First-principles data

Compound  Space group  System  Functional  Result
α-quartz silicon dioxide  P3221  hydrogen-hafnium pair (H_{i}–Hf_{Si}), charge -1, C1 symmetry, local vibrational mode: the 2nd highest of 4  r²SCAN  mode kinetic energy fraction on the defect H 0.90; fraction of the mode's kinetic energy on one O atom 2.16 Å from the defect H atom 0.04; fractional contribution to the mode kinetic energy from an O atom in the neighbourhood of the defect 0.02; polar angle θ of the displacement relative to c (defect H) 71 °
diamond cubic elemental silicon  -  carbon-aluminum pair (C_{i}–Al_{Si}), charge 0, C2v symmetry, local vibrational mode: the 3rd highest of 3  r²SCAN  mode kinetic energy fraction on the defect Al 0.40; squared amplitude of the normalised mass-weighted eigenvector on a Si atom 2.35 Å from the defect Al, larger of 2 such values 0.22; squared amplitude of the normalised mass-weighted eigenvector on a Si atom 2.35 Å from the defect Al, smaller of 2 such values 0.22; angle of the mode eigenvector to a ⟨110⟩ axis at the defect's aluminum atom 0 °
orthorhombic HfO2 (hafnium dioxide)  Pca21  hydrogen-silicon pair (H_{i}–Si_{Hf}), charge -1, C1 symmetry, local vibrational mode: the 3rd highest of 6, a bend or wag of H across its bond to Si  r²SCAN  mode kinetic energy fraction on the defect H 0.55; fraction of the mode's kinetic energy on one O atom 1.64 Å from the defect Si atom 0.32; mode kinetic energy fraction on the defect Si 0.07
β-Ga2O3  C2/m  In on Ga's site next to interstitial H, charge +1, at a 6-fold site of Ga, C1 symmetry, local vibrational mode: the highest of 3, mainly a stretch of O-H  r²SCAN  mode kinetic energy fraction on the defect H 0.94; fraction of the mode's kinetic energy on one O atom 1.00 Å from the defect H atom 0.06